FeIn (space group P4/mmm) by r2SCAN → largest local moment 2.83 μ_B, J_s 0.00 T, abs((N_↑ − N_↓)/(N_↑ + N_↓)) at E_F 0.00 %, lowest energy among non-FM spin configurations, referenced to FM -81 meV per magnetic atom
TiSc2B5 (space group Cmcm), spin-orbit: if heavy by r2SCAN → minimum over directions of the phonon-limited resistivity ρ at 300 K (r2SCAN, with SOC correction if any) 9.77 μΩ·cm, resistivity anisotropy ρ_max/ρ_min (r2SCAN, with any spin-orbit correction) 2.63, ρ_ph(77 K) from Ziman's resistivity formula 0.53 μΩ·cm, d ln ρ_e-ph/dT at T = 300 K (r2SCAN, SOC-corrected where applicable) 0.522 % per K, τ_Drude (300 K, r2SCAN, SOC-corrected where applicable) 18.3 fs, plasma frequency (r2SCAN, with any SOC correction) 4.35 eV
Zr4AsN4Br2 (space group R-3m) by r²SCAN+rVV10 → ΔE_f -1.8 eV per atom
NiSrSi3 (space group I4mm) by r2SCAN → shear modulus of elasticity 64 GPa, Young's modulus of elasticity 157 GPa
SnTe (tin telluride) (space group P2_13) by HSEsol → ΔE_f -0.2 eV per atom; vs experiment: SnTe (Fm-3m): formation enthalpy -59.4 kJ/mol
orthorhombic gallium(III) selenide (space group Imm2) by r2SCAN → theoretical Kane energy at the minimum direct band gap 1.39 eV
Pt5AsSe3 (space group Pc), (10-3) facet by r2SCAN → surface energy per unit area 0.8 J m⁻²
RhCu3Be4 (space group Im-3m) by r2SCAN → V/N 10 Å3/atom
BiCdSr2As (space group Cmc2_1) by r²SCAN+rVV10 → ΔE_f -1.0 eV per atom
MoO3 (molybdenum trioxide) (space group P2/c) by r2SCAN → ΔE_f -2.1 eV per atom; vs experiment: MoO3 (orthorhombic, Pnma): formation enthalpy -745.17 kJ/mol, or -1.9308 eV/atom (298.15 K, combustion calorimetry)
Zr3HfMg2N6 (space group C2) by r2SCAN → density 7.02 g/cm³, cohesive energy 6.36 eV per atom, DOS at E_F 0.22 per eV per atom
NiRbO2 (space group Pbca) by r²SCAN+U → total magnetic moment per atom 0.0 μB per atom
SnTl2TeS2 (space group Cmcm) by r²SCAN+rVV10 → V/N 30 Å3/atom
TaCs3Sb8 (space group C2) by r2SCAN → ΔE_f -0.3 eV per atom
Hf2V2WO12 (space group Pbcn) by r2SCAN → V/N 17 Å3/atom
MgZn4Te5 (space group I-4) by HSEsol → theoretical energy gap 2.4 eV